Relaxed structures from a DFT study of N on O's site near the interface of amorphous Al2O3 on amorphous InGa3Zn2O8

They can include metastable forms and reference structures, such as a clean host or a free molecule. Learned potentials proposed many of the starting structures, and made any amorphous part.

A periodic cell (Al52Ga30In10NO157Zn20, charge +4, net moment 1 μB), relaxed in r2SCAN:
270
Lattice="11 0 0 0 11 0 0 0 25.3497" pbc="T T T"
Ga 8.301 3.87 0.229
O 7.781 9.377 0.232
O 0.259 9.901 0.279
In 2.498 3.896 0.409
Zn 7.264 0.281 0.629
Zn 3.579 0.707 0.718
O 5.565 7.159 0.666
Ga 9.533 9.134 0.893
Ga 5.516 5.221 1.007
Ga 3.442 7.317 1.008
O 8.883 5.46 1.102
O 5.772 3.209 1.22
O 3.655 5.446 1.167
In 10.931 6.201 1.212
O 1.506 7.718 1.196
O 9.027 2.826 1.579
O 0.37 1.016 1.723
O 2.968 2.316 1.72
Zn 10.969 2.899 1.651
Zn 1.458 9.664 1.863
O 3.28 10.183 1.852
O 8.951 10.533 2.166
O 6.234 0.414 2.308
O 9.816 7.807 2.274
O 0.712 4.515 2.359
Ga 6.026 2.184 2.685
Zn 8.228 6.46 2.669
O 3.923 7.798 2.809
O 5.966 5.532 2.856
Ga 10.278 0.421 3.07
Zn 8.742 3.78 3.169
O 7.205 8.01 3.159
Ga 2.807 2.062 3.5
Ga 5.582 7.297 3.461
O 0.366 9.868 3.546
Ga 3.876 9.957 3.546
In 7.295 10.024 3.5
O 7.303 2.646 3.932
O 4.62 2.663 3.933
O 0.87 6.76 3.947
Ga 10.638 8.127 3.893
Zn 4.724 4.703 4.03
Ga 1.173 4.856 4.107
O 8.755 5.328 4.22
O 2.956 0.455 4.331
O 10.028 1.839 4.264
Zn 2.722 7.171 4.312
O 5.435 9.72 4.507
O 1.706 2.984 4.627
O 3.027 5.256 4.79
O 2.948 8.938 5.028
Zn 1.528 10.319 5.02
O 8.559 10.754 5.037
Ga 8.296 1.613 5.116
O 5.137 7.125 5.312
Ga 5.375 2.557 5.643
O 10.041 8.203 5.593
Zn 10.852 2.818 5.813
O 5.836 4.338 5.811
O 0.449 4.742 5.873
O 6.584 1.256 6.025
Ga 4.562 8.794 6.001
In 7.879 5.001 6.072
O 8.788 2.904 6.456
Zn 10.807 6.54 6.472
In 2.387 4.065 6.571
Zn 4.834 5.887 6.794
In 9.131 9.662 6.761
O 1.075 10.617 6.818
O 3.967 2.418 6.904
O 4.418 10.484 7.024
Zn 2.508 0.895 7.13
O 1.433 7.345 7.225
Ga 6.217 10.916 7.205
O 9.207 5.902 7.328
O 7.109 9.334 7.299
O 1.203 2.457 7.448
Ga 1.021 9.033 7.735
O 6.49 5.952 7.845
O 4.369 8.038 7.832
O 3.359 5.236 8.049
O 9.317 0.319 8.191
In 8.295 2.151 8.377
O 10.282 8.823 8.353
O 6.279 1.18 8.65
Ga 4.611 2.022 8.661
Zn 2.697 7.07 8.665
In 6.348 7.921 8.796
Ga 3.997 9.81 8.764
Zn 9.341 5.087 8.991
O 3.331 0.785 9.089
O 2.233 9.351 9.131
Ga 0.715 2.663 9.207
O 9.995 3.208 9.323
Ga 6.177 4.892 9.317
O 7.678 3.92 9.512
O 4.897 3.521 9.613
O 5.527 9.659 9.777
Ga 9.709 7.982 9.868
Ga 9.788 0.064 9.984
O 1.789 3.942 10.026
Ga 3.514 4.702 10.013
O 7.951 7.506 9.99
O 5.018 6.151 10.106
O 10.235 6.258 10.289
O 0.488 1.089 10.364
Zn 2.069 10.904 10.377
Zn 6.432 0.234 10.542
O 8.321 1.123 10.532
O 2.172 6.951 10.627
O 10.047 9.508 10.943
In 0.829 5.386 11.241
In 8.767 3.034 11.305
Zn 8.083 6.589 11.752
O 2.929 9.987 11.787
O 3.622 4.904 11.932
Ga 4.681 6.466 11.947
O 3.367 2.202 12.012
Ga 2.26 8.293 11.978
O 5.497 0.768 12.106
O 10.708 3.418 12.054
O 8.199 4.744 12.236
Ga 0.41 1.691 12.332
O 6.297 7.053 12.447
N 2.623 1.456 12.478
O 10.258 0.427 12.89
Ga 10.025 9.415 12.921
O 3.67 7.596 12.981
O 8.651 8.088 12.985
O 0.68 8.355 13.033
Zn 4.47 10.201 13.03
O 0.584 5.593 13.26
Ga 6.269 1.788 13.39
O 8.123 2.132 13.534
O 6.029 3.613 13.564
Zn 4.178 4.141 13.604
Ga 6.933 8.229 13.721
O 1.109 2.517 13.844
Al 7.805 4.117 13.843
Al 0.069 4.028 13.908
O 6.318 9.96 13.899
Al 0.696 7.045 14.261
Ga 9.363 0.822 14.66
O 9.464 4.081 14.676
O 3.477 9.42 14.7
O 9.649 9.941 14.703
O 7.457 5.605 14.823
O 4.228 5.711 14.949
Al 3.811 7.602 14.908
O 5.448 1.337 15.064
O 2.138 6.822 15.185
O 5.806 7.596 15.171
O 3.29 3.382 15.285
O 10.376 7.158 15.387
Al 6.294 10.813 15.453
O 0.903 4.237 15.599
Al 2.299 10.245 15.637
Al 1.418 2.438 15.651
Al 2.569 5.095 15.702
Al 5.854 5.768 15.658
Al 8.823 6.357 15.737
O 7.907 0.374 15.917
O 2.295 0.943 15.883
O 10.466 1.886 15.855
Al 4.743 2.674 16.085
O 8.303 8.069 16.141
Al 10.002 8.853 16.059
O 0.775 9.474 16.096
Al 9.663 3.458 16.42
O 5.787 4.081 16.441
O 5.693 9.704 16.653
Al 6.659 8.143 16.781
O 8.036 2.808 17.025
O 8.944 5.104 17
O 3.944 7.67 16.999
O 6.618 6.302 17.265
Al 7.251 4.372 17.423
O 2.895 10.168 17.404
Al 7.945 1.135 17.523
O 2.577 5.208 17.474
O 4.35 1.915 17.605
O 1.575 2.536 17.65
Al 4.331 9.244 17.65
Al 2.714 1.061 17.854
Al 1.111 9.536 17.852
Al 2.821 6.84 18.091
O 10.233 9.063 18.116
O 10.38 3.429 18.151
Al 1.24 4.277 18.31
O 1.449 7.907 18.341
O 6.553 0.516 18.392
O 9.431 0.767 18.421
O 0.984 0.182 18.527
Al 10.978 1.759 18.475
O 6.878 8.465 18.533
O 0.176 5.687 18.555
Al 9.512 5.006 18.94
Al 7.285 6.745 18.995
Al 10.777 7.365 19.011
O 7.53 4.712 19.139
O 9.034 6.806 19.105
Al 5.18 1.494 19.194
Al 9.529 10.245 19.348
O 4.633 9.298 19.412
O 3.413 0.872 19.584
Al 6.456 9.936 19.584
O 3.539 6.7 19.692
O 1.959 4.199 20.014
O 0.547 1.878 20.185
O 6.025 2.777 20.178
O 6.015 6.369 20.172
O 8.076 10.195 20.271
Al 1.072 0.146 20.457
O 5.618 0.331 20.618
Al 6.185 4.588 20.559
Al 4.914 7.733 20.565
O 2.171 9.723 20.555
O 9.861 4.666 20.664
O 0.194 7.449 20.725
O 10.552 10.278 20.743
Al 3.847 10.473 20.701
Al 3.011 5.433 20.795
Al 1.376 2.997 21.21
O 6.279 8.781 21.225
O 4.422 4.522 21.371
Al 1.76 8.137 21.519
Al 6.635 1.641 21.557
Al 0.117 5.771 21.569
O 3.671 8.215 21.809
O 8.315 2.319 21.942
O 1.892 6.24 21.889
Al 7.663 9.617 21.909
O 7.237 4.824 22.045
Al 8.901 4.159 22.082
O 2.742 2.406 22.221
O 1.057 0.409 22.255
O 0.529 3.981 22.372
O 3.928 10.904 22.517
Al 10.678 10.187 22.581
Al 4.184 3.328 22.656
O 9.141 9.049 22.717
O 7.05 0.103 22.77
O 9.847 5.932 22.834
O 5.658 2.379 22.867
O 0.88 8.831 23.025
Al 2.514 0.814 23.057
O 5.054 6.399 23.302
Al 6.609 5.742 23.429
Al 4.231 7.893 23.444
Al 9.306 7.441 23.53
Al 5.405 10.808 23.528
Al 8.728 1.694 23.567
O 10.045 0.528 23.894
O 9.322 3.558 23.898
Al 0.087 3.981 24.042
O 7.613 7.116 23.975
O 5.464 9.103 24.026
O 4.069 3.434 24.422
O 2.942 8.018 24.634
O 2.161 0.537 24.723
Al 5.737 2.594 24.773
O 6.656 4.574 24.815
Al 1.107 8.391 24.773
O 7.548 1.951 24.885
O 5.224 0.804 24.991
O 0.932 5.182 24.996
O 10.308 7.715 24.972
Al 6.613 8.176 25.027
O 0.61 2.619 25.053
Al 0.448 0.758 25.228

A periodic cell (Al52Ga30In10NO157Zn20, charge +4, net moment 1 μB), relaxed in r2SCAN:
270
Lattice="11 0 0 0 11 0 0 0 25.3497" pbc="T T T"
Ga 8.302 3.869 0.227
O 7.781 9.375 0.233
O 0.262 9.9 0.282
In 2.499 3.893 0.405
Zn 7.264 0.279 0.63
Zn 3.58 0.711 0.722
O 5.568 7.154 0.665
Ga 9.533 9.135 0.892
Ga 5.518 5.218 1.004
Ga 3.443 7.31 1.006
O 8.878 5.461 1.099
O 5.77 3.209 1.218
O 3.656 5.441 1.167
In 10.928 6.201 1.211
O 1.507 7.717 1.197
O 9.027 2.827 1.579
O 0.368 1.019 1.723
O 2.962 2.318 1.727
Zn 10.97 2.902 1.651
Zn 1.458 9.657 1.868
O 3.271 10.206 1.878
O 8.949 10.535 2.166
O 6.231 0.415 2.308
O 9.812 7.808 2.274
O 0.701 4.521 2.364
Ga 6.025 2.184 2.683
Zn 8.223 6.463 2.665
O 3.922 7.797 2.802
O 5.966 5.531 2.854
Ga 10.276 0.423 3.069
Zn 8.74 3.784 3.166
O 7.2 8.013 3.163
Ga 2.798 2.066 3.507
Ga 5.578 7.297 3.456
O 0.36 9.868 3.549
In 7.291 10.027 3.5
Ga 3.871 9.985 3.569
O 7.301 2.648 3.93
O 4.616 2.665 3.93
Ga 10.629 8.127 3.895
Zn 4.714 4.705 4.019
O 0.868 6.769 3.951
Ga 1.165 4.867 4.111
O 8.756 5.333 4.216
O 10.029 1.839 4.266
Zn 2.723 7.178 4.297
O 2.939 0.47 4.366
O 5.433 9.737 4.518
O 1.699 2.997 4.629
O 3.025 5.264 4.787
O 2.947 8.943 5.025
Zn 1.511 10.306 5.033
O 8.553 10.756 5.038
Ga 8.298 1.617 5.114
O 5.136 7.135 5.31
Ga 5.381 2.568 5.636
O 10.03 8.204 5.594
Zn 10.851 2.826 5.814
O 5.841 4.347 5.801
O 0.446 4.756 5.88
O 6.586 1.266 6.026
Ga 4.558 8.797 6.004
In 7.883 5.01 6.07
O 8.788 2.912 6.452
Zn 10.809 6.554 6.488
In 2.383 4.076 6.572
Zn 4.837 5.886 6.782
In 9.123 9.664 6.763
O 1.083 10.619 6.833
O 3.972 2.43 6.898
O 4.411 10.495 7.022
Zn 2.516 0.906 7.103
Ga 6.213 10.922 7.196
O 9.203 5.913 7.331
O 1.426 7.366 7.252
O 7.098 9.338 7.303
O 1.205 2.462 7.445
O 6.483 5.96 7.846
O 4.357 8.054 7.835
Ga 1.019 9.052 7.777
O 3.367 5.246 8.037
O 9.306 0.322 8.184
In 8.29 2.157 8.372
O 10.27 8.833 8.361
O 6.277 1.183 8.646
Ga 4.614 2.034 8.65
Zn 2.701 7.072 8.674
In 6.334 7.927 8.8
Ga 3.99 9.822 8.761
Zn 9.332 5.093 8.994
O 3.338 0.797 9.084
Ga 0.706 2.672 9.202
O 2.232 9.379 9.173
O 9.986 3.213 9.313
Ga 6.171 4.9 9.317
O 7.67 3.924 9.511
O 4.89 3.525 9.617
O 5.509 9.663 9.79
Ga 9.688 7.988 9.872
Ga 9.788 0.067 9.977
O 1.762 4 9.977
Ga 3.506 4.708 10.006
O 7.934 7.503 9.992
O 5.003 6.156 10.102
O 0.469 1.088 10.345
O 10.222 6.268 10.293
Zn 2.102 10.955 10.405
Zn 6.437 0.237 10.533
O 8.315 1.125 10.526
O 2.175 6.975 10.639
O 10.027 9.51 10.943
In 0.823 5.41 11.242
In 8.776 3.031 11.3
N 2.696 1.981 11.777
Zn 8.077 6.582 11.754
O 3.621 4.888 11.93
Ga 4.663 6.468 11.943
O 2.854 10.059 11.883
O 10.718 3.414 12.038
Ga 2.25 8.327 11.985
O 5.513 0.759 12.111
O 8.21 4.739 12.236
Ga 0.429 1.688 12.326
O 6.287 7.035 12.45
O 3.502 1.995 12.589
O 10.272 0.42 12.882
Ga 10.022 9.414 12.917
O 3.673 7.622 12.972
O 8.643 8.085 12.982
O 0.667 8.342 13.031
Zn 4.463 10.191 13.049
O 0.583 5.58 13.261
Ga 6.291 1.776 13.4
O 8.14 2.116 13.535
O 6.049 3.603 13.566
Zn 4.205 4.15 13.609
Ga 6.927 8.222 13.716
O 1.104 2.492 13.834
Al 7.818 4.115 13.844
Al 0.077 4.004 13.899
O 6.314 9.955 13.902
Al 0.695 7.033 14.26
Ga 9.374 0.819 14.657
O 9.472 4.065 14.674
O 3.483 9.412 14.719
O 9.652 9.937 14.698
O 7.467 5.604 14.823
O 4.237 5.712 14.943
Al 3.813 7.599 14.913
O 5.459 1.332 15.068
O 2.142 6.813 15.178
O 5.812 7.594 15.174
O 3.301 3.382 15.284
O 10.379 7.155 15.39
Al 6.3 10.807 15.459
Al 1.417 2.425 15.637
O 0.911 4.224 15.591
Al 2.3 10.24 15.644
Al 2.571 5.085 15.698
Al 5.862 5.766 15.658
Al 8.826 6.358 15.744
O 7.914 0.365 15.92
O 2.306 0.939 15.882
O 10.472 1.874 15.866
Al 4.75 2.67 16.086
O 8.309 8.07 16.147
Al 10.005 8.852 16.057
O 0.775 9.474 16.101
Al 9.67 3.451 16.418
O 5.793 4.08 16.439
O 5.696 9.699 16.658
Al 6.665 8.141 16.784
O 8.041 2.802 17.025
O 8.949 5.098 16.999
O 3.946 7.663 16.999
O 6.626 6.3 17.265
Al 7.258 4.366 17.423
O 2.895 10.164 17.409
Al 7.951 1.129 17.523
O 2.579 5.203 17.47
O 4.356 1.912 17.606
O 1.578 2.53 17.65
Al 4.332 9.238 17.651
Al 2.718 1.06 17.854
Al 1.111 9.532 17.858
Al 2.823 6.833 18.091
O 10.237 9.059 18.122
O 10.384 3.425 18.152
Al 1.244 4.27 18.309
O 1.452 7.901 18.342
O 6.557 0.511 18.394
O 9.434 0.763 18.425
O 0.986 0.177 18.53
Al 10.982 1.754 18.473
O 6.882 8.46 18.537
O 0.182 5.682 18.557
Al 9.517 5 18.94
Al 7.289 6.74 18.996
Al 10.78 7.361 19.011
O 7.533 4.707 19.139
O 9.038 6.799 19.105
Al 5.184 1.489 19.195
O 4.636 9.293 19.412
Al 9.532 10.241 19.351
O 3.417 0.869 19.584
Al 6.459 9.932 19.585
O 3.542 6.695 19.692
O 1.963 4.194 20.014
O 0.549 1.875 20.186
O 6.028 2.772 20.179
O 6.018 6.364 20.173
O 8.078 10.191 20.274
Al 1.073 0.143 20.458
O 5.621 0.326 20.62
Al 6.188 4.584 20.558
Al 4.917 7.729 20.565
O 2.172 9.721 20.556
O 9.864 4.662 20.666
O 0.196 7.445 20.726
O 10.553 10.275 20.747
Al 3.849 10.47 20.701
Al 3.014 5.429 20.795
Al 1.378 2.994 21.209
O 6.281 8.776 21.228
O 4.425 4.519 21.371
Al 1.761 8.134 21.519
Al 6.638 1.636 21.557
Al 0.119 5.767 21.569
O 3.673 8.211 21.808
O 8.317 2.314 21.943
O 1.895 6.237 21.889
Al 7.665 9.613 21.911
O 7.24 4.82 22.045
Al 8.902 4.153 22.081
O 2.744 2.402 22.221
O 1.058 0.406 22.257
O 0.533 3.978 22.372
O 3.929 10.9 22.518
Al 10.68 10.184 22.583
Al 4.186 3.323 22.654
O 9.143 9.047 22.719
O 7.053 0.1 22.773
O 9.852 5.929 22.837
O 5.659 2.375 22.868
O 0.882 8.828 23.026
Al 2.516 0.811 23.058
O 5.056 6.396 23.304
Al 6.611 5.74 23.427
Al 4.233 7.891 23.443
Al 9.309 7.438 23.53
Al 5.406 10.805 23.529
Al 8.729 1.689 23.568
O 10.047 0.525 23.898
O 9.323 3.555 23.897
Al 0.088 3.982 24.041
O 7.615 7.113 23.973
O 5.465 9.1 24.028
O 4.07 3.43 24.421
O 2.945 8.018 24.636
O 2.164 0.536 24.725
Al 5.738 2.592 24.771
O 6.657 4.57 24.812
Al 1.108 8.39 24.775
O 7.549 1.949 24.886
O 5.224 0.801 24.992
O 0.932 5.181 24.998
O 10.309 7.715 24.973
Al 6.615 8.172 25.026
O 0.613 2.619 25.053
Al 0.45 0.757 25.23

A periodic cell (Al52Ga30In10NO157Zn20, charge +4, net moment 1 μB), relaxed in r2SCAN:
270
Lattice="11 0 0 0 11 0 0 0 25.3497" pbc="T T T"
Ga 8.301 3.87 0.229
O 7.783 9.377 0.233
O 0.263 9.902 0.282
In 2.498 3.893 0.409
Zn 7.265 0.281 0.627
Zn 3.581 0.712 0.722
O 5.568 7.157 0.666
Ga 9.535 9.136 0.893
Ga 5.518 5.219 1.004
Ga 3.443 7.311 1.006
O 8.882 5.461 1.099
O 5.772 3.21 1.218
O 3.656 5.442 1.165
In 10.93 6.202 1.211
O 1.507 7.718 1.196
O 9.024 2.827 1.584
O 0.369 1.02 1.726
O 2.965 2.317 1.727
Zn 10.966 2.903 1.653
Zn 1.459 9.658 1.868
O 3.271 10.206 1.877
O 8.953 10.535 2.165
O 6.236 0.416 2.306
O 9.814 7.808 2.274
O 0.706 4.52 2.362
Ga 6.027 2.185 2.682
Zn 8.226 6.459 2.665
O 3.922 7.796 2.801
O 5.968 5.531 2.853
Ga 10.278 0.423 3.071
Zn 8.738 3.781 3.173
O 7.206 8.011 3.156
Ga 2.801 2.065 3.507
Ga 5.582 7.3 3.451
O 0.361 9.867 3.549
In 7.296 10.026 3.495
Ga 3.873 9.982 3.566
O 7.298 2.646 3.937
O 4.618 2.666 3.928
O 0.87 6.767 3.947
Ga 10.63 8.126 3.895
Zn 4.719 4.708 4.025
Ga 1.167 4.865 4.109
O 8.755 5.332 4.22
O 10.028 1.84 4.268
Zn 2.723 7.176 4.297
O 2.944 0.469 4.369
O 5.438 9.725 4.503
O 1.701 2.995 4.628
O 3.026 5.263 4.791
O 2.953 8.939 5.025
Zn 1.516 10.3 5.03
O 8.555 10.753 5.037
Ga 8.299 1.614 5.119
O 5.144 7.127 5.307
Ga 5.389 2.566 5.63
O 10.036 8.202 5.596
Zn 10.847 2.828 5.817
O 5.839 4.347 5.805
O 0.447 4.754 5.877
O 6.59 1.263 6.032
Ga 4.571 8.791 5.996
In 7.881 5.01 6.074
O 8.789 2.911 6.456
Zn 10.807 6.549 6.487
In 2.385 4.072 6.568
Zn 4.833 5.89 6.791
In 9.127 9.661 6.763
O 1.079 10.617 6.828
O 3.972 2.431 6.886
O 4.432 10.478 7.006
Zn 2.515 0.906 7.085
O 1.425 7.362 7.245
Ga 6.227 10.917 7.203
O 9.203 5.91 7.335
O 7.106 9.328 7.304
O 1.205 2.463 7.444
O 6.483 5.952 7.849
O 4.366 8.039 7.831
Ga 1.018 9.048 7.768
O 3.35 5.244 8.051
O 9.291 0.318 8.182
In 8.289 2.157 8.377
O 10.275 8.837 8.369
O 6.275 1.181 8.649
Ga 4.613 2.031 8.637
Zn 2.696 7.081 8.675
Ga 4 9.816 8.744
In 6.342 7.92 8.804
O 3.344 0.773 9.038
Zn 9.333 5.091 8.999
Ga 0.703 2.647 9.203
O 2.242 9.359 9.16
O 9.991 3.213 9.32
Ga 6.176 4.892 9.322
O 7.674 3.918 9.518
O 4.887 3.52 9.61
O 5.512 9.66 9.788
Ga 9.697 7.979 9.877
Ga 9.781 0.06 9.975
O 1.794 3.925 10.037
Ga 3.512 4.717 10
O 7.944 7.48 9.991
O 5.011 6.152 10.106
O 0.448 1.062 10.323
O 10.245 6.26 10.286
Zn 2.101 10.946 10.37
Zn 6.422 0.241 10.544
O 8.307 1.118 10.531
O 2.175 6.965 10.641
O 10.015 9.505 10.949
In 0.832 5.388 11.248
In 8.783 3.018 11.312
N 2.608 1.859 11.643
Zn 8.076 6.579 11.764
O 3.619 4.903 11.931
Ga 4.666 6.476 11.946
O 2.84 10.07 11.877
Ga 2.245 8.33 11.981
O 5.483 0.759 12.124
O 10.721 3.411 12.051
O 3.527 2.237 12.21
O 8.206 4.733 12.235
Ga 0.461 1.697 12.346
O 6.288 7.045 12.452
O 10.293 0.433 12.89
Ga 10.022 9.417 12.917
O 3.674 7.636 12.969
O 8.645 8.083 12.988
O 0.666 8.344 13.031
Zn 4.455 10.194 13.054
O 0.587 5.581 13.266
Ga 6.275 1.781 13.404
O 8.128 2.119 13.531
O 6.033 3.607 13.567
Zn 4.179 4.148 13.618
Ga 6.929 8.229 13.72
O 1.138 2.514 13.846
Al 7.811 4.113 13.844
Al 0.082 4.007 13.911
O 6.315 9.961 13.904
Al 0.693 7.037 14.26
Ga 9.379 0.825 14.659
O 9.47 4.066 14.672
O 3.48 9.42 14.719
O 9.648 9.942 14.695
O 7.464 5.605 14.822
O 4.232 5.718 14.945
Al 3.813 7.606 14.915
O 5.454 1.336 15.075
O 2.14 6.824 15.18
O 5.809 7.598 15.174
O 3.296 3.391 15.306
O 10.377 7.16 15.39
Al 6.302 10.812 15.461
Al 1.435 2.44 15.644
O 0.904 4.237 15.607
Al 2.298 10.247 15.648
Al 2.567 5.098 15.708
Al 5.86 5.769 15.657
Al 8.825 6.362 15.741
O 7.916 0.372 15.921
O 2.31 0.945 15.89
O 10.475 1.881 15.863
Al 4.748 2.676 16.094
O 8.306 8.074 16.145
Al 10.002 8.857 16.056
O 0.771 9.482 16.102
Al 9.673 3.456 16.419
O 5.793 4.085 16.441
O 5.696 9.703 16.659
Al 6.663 8.145 16.785
O 8.042 2.808 17.025
O 8.95 5.104 16.998
O 3.946 7.669 17.002
O 6.626 6.304 17.264
Al 7.259 4.371 17.422
O 2.894 10.166 17.412
Al 7.951 1.135 17.525
O 2.579 5.212 17.478
O 4.356 1.917 17.613
O 1.581 2.536 17.656
Al 4.332 9.244 17.653
Al 2.718 1.064 17.86
Al 1.109 9.537 17.859
Al 2.823 6.842 18.097
O 10.235 9.064 18.123
O 10.384 3.43 18.154
Al 1.243 4.277 18.311
O 1.45 7.907 18.344
O 6.559 0.516 18.396
O 9.434 0.769 18.426
O 0.986 0.183 18.531
Al 10.982 1.76 18.475
O 6.881 8.464 18.538
O 0.18 5.688 18.558
Al 9.517 5.005 18.941
Al 7.288 6.744 18.996
Al 10.778 7.366 19.013
O 7.533 4.712 19.139
O 9.037 6.804 19.106
Al 5.185 1.493 19.199
O 4.636 9.298 19.415
Al 9.532 10.247 19.352
O 3.417 0.872 19.589
Al 6.46 9.936 19.586
O 3.542 6.702 19.697
O 1.962 4.2 20.017
O 0.549 1.879 20.188
O 6.03 2.776 20.182
O 6.018 6.368 20.173
O 8.078 10.195 20.275
Al 1.074 0.148 20.46
O 5.622 0.33 20.622
Al 6.188 4.588 20.559
Al 4.918 7.733 20.568
O 2.172 9.724 20.558
O 9.864 4.666 20.666
O 0.196 7.449 20.728
O 10.553 10.28 20.748
Al 3.849 10.471 20.704
Al 3.014 5.434 20.798
Al 1.378 2.998 21.211
O 6.282 8.779 21.229
O 4.425 4.522 21.373
Al 1.762 8.138 21.52
Al 6.639 1.64 21.559
Al 0.119 5.771 21.57
O 3.674 8.218 21.81
O 8.318 2.318 21.945
O 1.895 6.242 21.892
Al 7.666 9.617 21.912
O 7.24 4.824 22.046
Al 8.904 4.158 22.083
O 2.744 2.406 22.222
O 1.059 0.41 22.259
O 0.532 3.982 22.373
O 3.93 10.905 22.521
Al 10.681 10.187 22.584
Al 4.187 3.327 22.656
O 9.144 9.05 22.72
O 7.054 0.103 22.774
O 9.851 5.932 22.837
O 5.66 2.378 22.869
O 0.882 8.832 23.027
Al 2.516 0.815 23.06
O 5.056 6.401 23.302
Al 6.611 5.743 23.428
Al 4.234 7.895 23.445
Al 9.309 7.441 23.531
Al 5.407 10.808 23.529
Al 8.731 1.693 23.569
O 10.047 0.528 23.899
O 9.324 3.558 23.899
Al 0.088 3.984 24.043
O 7.615 7.116 23.975
O 5.465 9.104 24.029
O 4.07 3.432 24.423
O 2.945 8.021 24.637
O 2.164 0.539 24.726
Al 5.739 2.594 24.772
O 6.657 4.574 24.813
Al 1.109 8.393 24.775
O 7.55 1.952 24.886
O 5.226 0.804 24.993
O 0.934 5.184 24.997
O 10.31 7.717 24.973
Al 6.615 8.175 25.028
O 0.611 2.621 25.056
Al 0.45 0.759 25.232
